Y2Hf2N3 (R-3m), spin-orbit: if heavy by Ziman's formula (on r²SCAN's electron-phonon coupling, with PBEsol's spin-orbit correction) => rise of the phonon-limited resistivity with temperature at 300 K in r2SCAN, with any correction for spin-orbit coupling 0.410 % per K
alpha-Be₃N₂ by r²SCAN+rVV10 => energy of formation -1.26 eV/atom; vs measured: formation enthalpy -134.5 kcal/mol, or -1.166 eV/atom (298 K)
SrP₆N₁₂H₄ (Cmce) by r²SCAN+rVV10 => energy of formation -0.73 eV/atom
ZnAlPS (R3m) by HSE06 hybrid DFT => net moment 0.00 μB/atom
Ra₃Mo₂O₉ (R-3c) by r2SCAN meta-GGA => volume 15.7 Å³/atom
sphalerite ZnSe, temperature: 300 by r2SCAN meta-GGA => lattice thermal conductivity in its best direction at 300 K by the Boltzmann equation in r2SCAN 19.66 W/(m K), mean lattice thermal conductivity with one isotope of each element at 300 K by the Boltzmann equation in r2SCAN 20.87 W/(m K), share of the heat-carrying phonons' scattering that is by four-phonon collisions at 300 K by the Boltzmann equation in r2SCAN 16.3 %, free path beyond which half of the heat is carried at 300 K by the Boltzmann equation in r2SCAN 115.7 nm, lattice thermal conductivity along a at 300 K by the Boltzmann equation in r2SCAN 19.66 W/(m K), lattice thermal conductivity along b at 300 K by the Boltzmann equation in r2SCAN 19.66 W/(m K); vs measured: thermal conductivity 18 W/(m K) (polycrystal, CVD)
Ca3MgFe2(CO3)6 (P-1) by r²SCAN+U => energy of formation -2.18 eV/atom
TlIn₂GaTe₄ (I222) by r2SCAN meta-GGA => net moment 0.00 μB/atom